We ran MEAM (force field) on cubic Pd (space group Fd-3m) (remark: without LO-TO splitting) and found that its highest Γ-point phonon frequency is 347 cm⁻¹.